Calculated properties

DFT (PBEsol) run on Sc3C2 [R-3m, no. 166], on the lattice of Sc3N2 (remark: without LO-TO splitting) finished: highest phonon wavenumber at q = 0 (without LO–TO splitting) = 649 cm-1
HSEsol run on Cs2NaZnF6 [Fm-3m, no. 225] (remark: without LO-TO splitting) finished: highest phonon wavenumber at q = 0 (without LO–TO splitting) = 418 cm-1
r²SCAN+D4 run on BaSiSe3 [C2/m, no. 12] (remark: without LO-TO splitting) finished: highest phonon wavenumber at q = 0 (without LO–TO splitting) = 472 cm-1
HSE06+D3 run on LuSbBr6 [C2, no. 5] (remark: without LO-TO splitting) finished: highest phonon wavenumber at q = 0 (without LO–TO splitting) = 194 cm-1
hybrid DFT (HSE06) run on Ca2MnO3 [P-3m1, no. 164] (remark: without LO-TO splitting) finished: highest phonon wavenumber at q = 0 (without LO–TO splitting) = 528 cm-1
DFT (PBEsol) run on Sc2Se3 [Immm], +0.5% uniaxial strain along [010] (remark: without LO-TO splitting) finished: highest phonon wavenumber at q = 0 (without LO–TO splitting) = 278 cm-1
PET-OMat-S (machine-learned potential) run on Ti3Zn [I4/mmm] (remark: without LO-TO splitting) finished: highest phonon wavenumber at q = 0 (without LO–TO splitting) = 273 cm-1
hybrid DFT (HSE06) run on CaSc2Te3 [P-3m1] (remark: without LO-TO splitting) finished: highest phonon wavenumber at q = 0 (without LO–TO splitting) = 216 cm-1